Simulation summary

Calculations on NbIn in P4/nmm with r2SCAN+rVV10 yield a density of 8.63 g/cm³, an energy above competing phases of 107 meV/atom, a cohesive energy of 4.73 eV/atom and a states at Fermi level of 0.49 per eV per atom.

With HSE06 hybrid DFT, we obtain for monoclinic Ca2La2NiO6(O2) in P21/c a calculated least direct gap of 2.82 eV and a calculated band gap with spin-orbit coupling of 2.76 eV.

With r2SCAN meta-GGA, we obtain for the (0001) surface of hexagonal Zr5As3O in P63/mcm a work function of 2.95 eV.

With DFT (PBEsol), we obtain for the (001) surface of tetragonal lithium nickel silicide LiNi2Si2 in I4/mmm (no spin) a surface energy of 1.31 J/m2.

With HSE06+D3, we obtain for orthorhombic NdYSeS2 in Pnma (remark: 4f levels left out) a calculated least direct gap of 1.15 eV and a calculated band gap with spin-orbit coupling of 1.09 eV.

With r2SCAN meta-GGA, we obtain for trigonal scandium sesquitelluride in P-31c a formation energy of -1.44 eV/atom.

With HSE06 with spin-orbit coupling where it matters, at 300 K, we obtain for cristobalite-type boron arsenate in I-4 a density-of-states mass of the electrons in HSE06 of 0.63 mₑ.

Calculations on cubic barium cadmium sulfide BaCd26S27 in Fm-3m with r2SCANh yield a net magnetic moment of 0.00 μB/atom.